First-principles data

r2SCAN run on V2Ti, thin (10-10)-oriented layer, roughly 13 Å in thickness, outermost V sites occupied by Nb finished: electron work function = 3.8 eV